| Formula | Space group | Case | Theory | Average lattice thermal conductivity at room temperature from the Boltzmann transport equation with a machine-learned potential [W m⁻¹ K⁻¹] | Maximum directional lattice thermal conductivity κ$_{lat}$ at room temperature (BTE with MLIP force constants) [W m⁻¹ K⁻¹] | Lowest principal lattice thermal conductivity (LTC) at room temperature from a phonon BTE calculation with a machine learning potential (MLP) [W m⁻¹ K⁻¹] | κ$_{ph}$ anisotropy ratio (max/min, 300 K, MLFF + BTE) | Directionally averaged lattice thermal conductivity κ$_{L}$ of the isotopically pure crystal at room temperature from the phonon BTE with an ML potential [W m⁻¹ K⁻¹] | MLIP-BTE average phonon linewidth normalized by frequency at room temperature [%] |
|---|---|---|---|---|---|---|---|---|---|
| RaZrO$_{3}$ (radium zirconium oxide) | Pm$\bar{3}$m, No. 221 | temperature: 300 | Boltzmann equation in PET-MAD (on a structure that the potential relaxed and DFT didn't) | 5.80 | 5.80 | 5.80 | 1.00 | 5.80 | 2.9 |